DFT-r2SCAN predicts that the (30-31)[1-210] symmetric tilt grain boundary in hcp Ti (remark: this method missed its lab check) has an EGB of 0.61 J/m² and a V_exc per unit area of 0.15 Å.